- 4H-SiC(0001) with bilayer-height steps and H termination away from the reaction site, reaction SiH2Cl2(g) → SiHCl2* + H* (dissociative adsorption; SiHCl2 goes to the C atom and H to the Si atom) at an atom of a step's edge and the lower terrace's nearest (bare C and bare Si), surface supercell of 2.62 nm²: rev-vdW-DF2//r2SCAN+rVV10 (remark: r2SCAN+rVV10 missed its lab check on barriers; a barrierless path may exist; a lower path may exist) surface reaction barrier from the adsorbed reactant, E_act 0.07 eV, saddle-point energy relative to the separated reactants -0.46 eV, ΔE‡_rev 2.78 eV, Ea,overall (largest energy increase from any state to a later one) 0.07 eV
- clean Si0.5Ge0.5(001)-2×1, strained to the lattice of Si (−2.0%), reaction AsH3(g) → AsH2* + H* (dissociative adsorption) at the two atoms of one dimer (bare Si and bare Si), 2.36 nm² cell: rev-vdW-DF2//r2SCAN+rVV10 (remark: r2SCAN+rVV10 missed its lab check on barriers; one random arrangement of the alloy) surface reaction barrier from the adsorbed reactant, E_act 0.73 eV, saddle-point energy relative to the separated reactants -0.16 eV, ΔE‡_rev 1.98 eV
- α-cristobalite SiO2(101) terminated by 4.9 non-geminal single silanol groups per nm², reaction O-Hf(C5H5)(OH)2* + H2O → O-Hf(OH)3* + CpH (co-reactant's ligand exchange; following O-H* + HfCp(NMe2)3 → O-Hf(C5H5)(NMe2)2* + HNMe2 and then O-Hf(C5H5)(NMe2)2* + H2O → O-Hf(C5H5)(NMe2)(OH)* + HNMe2 and then O-Hf(C5H5)(NMe2)(OH)* + H2O → O-Hf(C5H5)(OH)2* + HNMe2; the grafted Hf is bonded to one O of the surface), surface supercell of 1.63 nm²: RPBE//r2SCAN+rVV10 (remark: r2SCAN+rVV10 missed its lab check on barriers; a higher saddle may lie on the way) surface reaction barrier from the adsorbed reactant, E_act 1.31 eV, saddle-point energy relative to the separated reactants 0.94 eV, backward barrier from the adsorbed products 0.65 eV
- pristine TiN(100), reaction phenol → C6H5O* + H* (by C-H scission, on the surface's metal atoms), supercell area of 1.16 nm²: rev-vdW-DF2//r2SCAN+rVV10 (remark: r2SCAN+rVV10 missed its lab check on barriers) ETS − EIS, with the adsorbed state as initial state (IS) 1.56 eV, ETS − E(separated reactants) 0.63 eV
- H-passivated Si(100)-(2×1), each dimer atom bonded to one H, reaction Si-H* + Zr(NMe2)4 → Si-Zr(NMe2)3* + HNMe2 (ligand exchange on a hydrogen-ended surface), surface supercell of 1.18 nm²: r2SCAN+rVV10 (remark: not checked against measurements) surface reaction barrier from the adsorbed reactant, E_act 0.48 eV, saddle-point energy relative to the separated reactants -0.19 eV, backward barrier from the adsorbed products 0.57 eV, max(Ej − Ei) over all states i and later states j of the reaction path, including the desorbed state 0.52 eV
- clean Si(001)-2×1, with one Sb atom in the nearest like top site that isn't bonded to the site, reaction SiH4(g) → SiH3* + H* (dissociative adsorption) at the two atoms of one dimer (bare Si and bare Si), 2.36 nm² cell: rev-vdW-DF2//r2SCAN+rVV10 (remark: r2SCAN+rVV10 missed its lab check on barriers) surface reaction barrier from the adsorbed reactant, E_act 0.30 eV, saddle-point energy relative to the separated reactants -0.02 eV, ΔE‡_rev 2.07 eV, Ea,overall (largest energy increase from any state to a later one) 0.30 eV
- clean GaAs (110), reaction Zn (adatom) + Ga (top layer) → Zn (top layer) + Ga (adatom) (an adatom's exchange into the top layer), surface supercell of 1.35 nm²: rev-vdW-DF2//r2SCAN+rVV10 (remark: not checked against measurements) reaction barrier 1.06 eV, ΔE‡_rev 0.97 eV
- clean Mo(110), reaction Cu(acac)2 → Cu(acac)* + acac* (dissociative adsorption), surface supercell of 1.12 nm²: RPBE//r2SCAN+rVV10 (remark: r2SCAN+rVV10 missed its lab check on barriers; a higher saddle may lie on the way; a lower path may exist; crowded by its periodic images; the saddle covers only a later part of the step; the saddle may be that of another motion) activation energy from the start of the reaction path 0.07 eV, saddle-point energy relative to the separated reactants -1.31 eV, ΔE‡_rev 0.57 eV
- amorphous HfO2 with 6.7×10¹⁴ OH/cm², reaction C3H7Cl2OSi* + H2O → C3H8Cl2OSi + OH* at a full inhibitor layer of trichloro(propyl)silane (bound by Si(nPr)Cl3 + H* → SiC3H7Cl2* + HCl; 2.5 per nm²), supercell area of 1.19 nm²: HSE06-D3(BJ)//r2SCAN+rVV10 (remark: r2SCAN+rVV10 missed its lab check on layers' densities and losses; one patch of a glass that a learned potential made) ETS − EIS, with the adsorbed state as initial state (IS) 1.03 eV, ETS − E(separated reactants) 0.33 eV, reaction energy to the adsorbed products, relative to the separated reactants 0.15 eV, E(separated products) − E(separated reactants) 1.12 eV, by-product desorption energy 0.98 eV
- amorphous WO3 with an OH density of 4.1 nm⁻², as a model of native W oxide, reaction C3H9OSi* + H2 → C3H10OSi + H* at a full inhibitor layer of (dimethylamino)trimethylsilane (bound by SiMe3(NMe2) + H* → SiC3H9* + C2H7N; 2.7 per nm²), supercell area of 1.46 nm²: rev-vdW-DF2//r2SCAN+rVV10 (remark: r2SCAN+rVV10 missed its lab check on layers' densities and losses; one patch of a glass that a learned potential made) ETS − EIS, with the adsorbed state as initial state (IS) 2.30 eV, ETS − E(separated reactants) 2.22 eV, reaction energy to the adsorbed products, relative to the separated reactants 1.62 eV, E(separated products) − E(separated reactants) 1.72 eV, by-product desorption energy 0.10 eV
- otherwise H-covered Ge (001)-2×1 surface with −1.5% in-plane lattice strain, reaction Cl* + H* → HCl(g) (recombinative desorption) with one atom from each of two neighbouring top atoms that aren't dimerised (GeH-Cl and GeH-H), surface supercell of 2.48 nm²: HSE06-D3(BJ)//r2SCAN+rVV10 with a ωB97M-V cluster correction (remark: r2SCAN+rVV10 missed its lab check on barriers; a lower path may exist) reaction barrier 2.26 eV, backward barrier from the adsorbed products 1.83 eV
- amorphous Si3N4 with 4.3 NH2 and 4.3 NH per nm², reaction N-H* + LaCp3 → N-La(C5H5)2* + CpH (LaCp3 = tris(cyclopentadienyl)lanthanum), 1.16 nm² cell: HSE06-D3(BJ)//r2SCAN+rVV10 (remark: r2SCAN+rVV10 missed its lab check on barriers; crowded by its periodic images; its edge-sharing tetrahedra may be unusually reactive; one patch of a glass that a learned potential made; the slab has a lower form) ETS − EIS, with the adsorbed state as initial state (IS) 1.01 eV, ETS − E(separated reactants) -0.72 eV
- amorphous Ta2O5 with 4.7 OH per nm², reaction C4H12NOSi* + H2O → C4H13NOSi + OH* at a full inhibitor layer of bis(dimethylamino)dimethylsilane (bound by SiMe2(NMe2)2 + H* → SiC4H12N* + C2H7N; 3.1 per nm²), 1.27 nm² cell: ωB97M-V//r2SCAN+rVV10 (remark: r2SCAN+rVV10 missed its lab check on layers' densities and losses; a lower path may exist; one patch of a glass that a learned potential made; the products lie above the transition state; the slab has a lower form) ETS − EIS, with the adsorbed state as initial state (IS) 0.91 eV, ETS − E(separated reactants) 0.13 eV
- amorphous Al2O3 with 7.2×10¹⁴ OH/cm², reaction C3H7Cl2OSi* + H2 → C3H8Cl2OSi + H* at a full inhibitor layer of trichloro(propyl)silane (bound by Si(nPr)Cl3 + H* → SiC3H7Cl2* + HCl; 2.7 per nm²), supercell area of 1.11 nm²: ωB97M-V//r2SCAN+rVV10 (remark: r2SCAN+rVV10 missed its lab check on layers' densities and losses; one patch of a glass that a learned potential made; the slab has a lower form) ETS − EIS, with the adsorbed state as initial state (IS) 2.28 eV, ETS − E(separated reactants) 2.14 eV, reaction energy to the adsorbed products, relative to the separated reactants 2.01 eV, E(separated products) − E(separated reactants) 2.51 eV, by-product desorption energy 0.49 eV
- otherwise clean Si(001)-2×1, reaction H* + H* → H2(g) (recombinative desorption) at neighbouring atoms of two dimers in one row (Si-H and Sn-H), 2.36 nm² cell: r2SCAN+rVV10 (remark: this method missed its lab check on barriers; a state with two lone dangling bonds may have a lower, spin-polarized form) reaction barrier 1.54 eV, backward barrier from the adsorbed products 0.27 eV
- bare W(110), reaction PhPO3H2 → C6H6O3P* + H* (by C-H scission; PhPO3H2 = phenylphosphonic acid), 1.13 nm² cell: r2SCAN+rVV10 (remark: this method missed its lab check on barriers) ETS − EIS, with the adsorbed state as initial state (IS) 0.97 eV, ETS − E(separated reactants) -3.48 eV